Calculated properties

HSE06-D3(BJ)//r2SCAN+rVV10 with a ωB97M-V cluster correction predicts that the etch step (*Si)3Si• + PF5(g) → (*Si)3SiF + PF4(g) (the dangling bond taking F from PF5) on mono-F-terminated Si(111), one F per top-layer Si (1.15 nm² surface cell) (remark: not checked against measurements; a structure isn't fully relaxed) has an initial-state adsorption energy E_ads (negative values indicate binding) of -0.22 eV, an energy of the separated products relative to the separated reactants of -0.09 eV and an energy of the adsorbed product state with respect to the separated reactants of -0.27 eV.